Computed values

| Compound | Theory | Remark | E_seg relative to the same defect in bulk IrAl (negative = bound) [eV] |
|---|---|---|---|
| diffusion of the pair of substitutional S and a vacancy on Al sites along the Σ3 (112)[1-10] symmetric tilt grain boundary in CsCl-type IrAl | RPBE | not checked against measurements | -0.89 |